Computed values

Compound	System	Functional	Remark	Result
clean (110) surface of InP	F atom (bonded to In of the surface; one of 2 alike) of reacted SF6 (split into F3S (with no bond to the surface), 2 × F (on In) and F (on P)), adsorbed at an areal density of 0.68/nm²	r2SCAN+rVV10	other products may be lower	bond length F-In (to the surface) 2.12 Å; height above the adsorbate-free surface's top heavy atom 1.3 Å
ferroelectric orthorhombic HfO2	carbon–nitrogen complex (C_O–N_O), q = +3, 3-coordinate O site, point group C1	HSE06 at r2SCAN's lattice	the structure may be metastable in r2SCAN	bond length C-N (at the defect) 1.276 Å
neutral hydrolysis of the Ge–N bond of GeF3-NHGe(OH)3 (a model cluster for the oxidized germanium nitride surface) in water	neat H₂O, associative path, 3 added explicit H₂O	ωB97M-V/SMD//B3LYP-D4	this method missed its lab check	Gibbs energy of the fourth intermediate relative to the separated reactants (adduct, 25 °C) -56.9 kJ/mol; Gibbs energy of the fifth transition state relative to the separated reactants (Ge-N breaks, 25 °C) -14.4 kJ/mol; Gibbs energy of the product complex relative to the separated reactants (25 °C) -70.4 kJ/mol
GaMe3 adsorbed on hydroxylated tetragonal SrTiO3(001), SrO-ended, with 3.3 OH that bridge two Sr and 3.3 lattice OH per nm²	coverage 0.83 per nm², intact	r2SCAN+rVV10	the real surface's reconstruction is left out; the surface is metastable, as it has a lower form; a bond of the surface opens	deformation energy of the surface 0.39 eV; deformation energy of the adsorbate 0.63 eV; interaction energy of the deformed adsorbate and surface -2.90 eV; nonlocal dispersion term of the adsorption energy -0.49 eV
NH/TiN(111) (1 ML, bulk-continuation N sites)	O atom (bonded to C and Al; accepting an H bond from N) of intact adsorbed AlMe2(OiPr), adsorbed at an areal density of 1.08/nm²	RPBE ΔSCF on r2SCAN+rVV10 geometries	its lab check passed, but had no case like this; an idealized termination; the hole is probably overscreened in this small cell	core-level O 1s binding energy (from the Fermi level, calibrated to one measured line) 531.22 eV
GaN(10-10) with 1 ML of NH2 on Ga and 1 ML of H on N (1 ML = one per top-layer atom of that element)	Mo atom (bonded to 2 O and 2 Cl, and to 2 N of the surface) of intact adsorbed MoO2Cl2, adsorbed at an areal density of 1.01/nm²	r2SCAN on r2SCAN+rVV10 geometries	-	Bader charge of Mo (ground state) 2.53 e
SiMe3Cl adsorbed on Si(111), with one OH on each top Si atom	molecular adsorption, coverage 0.87 nm⁻²	r2SCAN+rVV10	an idealized termination	deformation energy of the surface 0.04 eV; deformation energy of the adsorbate 0.02 eV; interaction energy of the deformed adsorbate and surface -0.48 eV; nonlocal dispersion term of the adsorption energy -0.26 eV
(111) surface of germanium with one Br atop every top-layer Ge atom	etch step (*Ge)2GeBr2 + HCl(g) → (*Ge)GeBr2Cl + *GeH (HCl breaking the Ge-Ge back bond; once the site has reacted with 1 Br2), lateral cell area of 1.25 nm²	RPBE//r2SCAN+rVV10	r2SCAN+rVV10 missed its lab check on barriers; a barrierless path may exist; a higher saddle may lie on the way; an adsorbed atom starts beneath the surface; includes the strain of a crowded layer; other bonds change too; the path was followed in a higher electronic state; the saddle covers only a later part of the step	activation barrier (from the start of the path) 1.53 eV; transition-state energy (relative to the separated reactants) -1.14 eV
a free-standing (110) film of 10 cation layers cut from rock salt (Fm-3m) ZnO	2×2 cell, with 3 H2O taken up on each face per 51 Å² cell	one-shot HSE06 on r2SCAN+rVV10 orbitals and geometries	not checked against measurements; sensitive to the arrangement of H; the k-mesh can miss a band edge	ionisation energy (mean of both faces) 5.56 eV; electron affinity (mean of both faces) 2.50 eV; computed band gap (counting any surface states) 3.07 eV
amorphous InGaZnO_x (In/Ga/Zn molar ratio 3/1/2)	O atom (bonded to 3 Ga; 2.86 Å from the defect) at interstitial H (charge -1; as a hydroxyl; nearest metals Ga at 2.3 Å, Zn at 2.6 Å, In at 2.7 Å, Ga at 2.8 Å and In at 2.8 Å)	LAK on r2SCAN geometries	such values missed their lab check; a learned potential made the glass; it may ionize in a larger cell; metals trap two of the electrons, and in HSE06 such forms are almost never as stable as charge +1	quadrupole coupling C_Q of ¹⁷O 6.10 MHz
the aqueous cleavage of the Ge-Si bond of GeH2(OH)-SiH3 (a cluster model of SiGe) by acid hydrolysis with H3O⁺	3 further explicit waters, etchant at 1 mol/L, direct path with no adduct	DLPNO-CCSD(T)/CBS//B3LYP-D4 plus ωB97M-V/SMD solvation	this method missed its lab check; probably too high, as the hydronium must stay beside the bond	Gibbs energy of the reactant complex relative to the separated reactants (25 °C) 20.3 kJ/mol; Gibbs energy of the transition state relative to the separated reactants (Ge-O forms, Ge-Si breaks and 4 H transfers, 25 °C) 216.5 kJ/mol; Gibbs energy of the product complex relative to the separated reactants (25 °C) 8.2 kJ/mol
gas-phase ion-pair formation e⁻ + Pd(OH)(Me-amd) → Pd(OH)⁻ + Me-amd⁺ (rearranged) + e⁻	Me-amd: N,N'-dimethylacetamidinato	r2SCAN-D4//ωB97X-D3(BJ)	not checked against measurements	thermochemical threshold energy at 0 K 9.79 eV